{"compound": "scandium carbodiimide (Sc2(CN2)3)", "space_group": "R-3c", "method": "r2SCAN, of the electrons alone, at long wavelengths", "birefringence": 0.711, "refractive index": 2.078}
{"compound": "Sc4Se3S2", "space_group": "C2/m", "system": "start: r²SCAN", "method": "G₀W₀@r2SCAN", "lifetime of electrons at 2 eV by G0W0 [fs]": 1.8, "inelastic mean free path of electrons at 2 eV by G0W0 [nm]": 0.3, "lifetime of holes at 2 eV by G0W0 [fs]": 24.4, "inelastic mean free path of holes at 2 eV by G0W0 [nm]": 6.0, "inelastic mean free path of electrons at 5 eV by G0W0 [nm]": 0.7}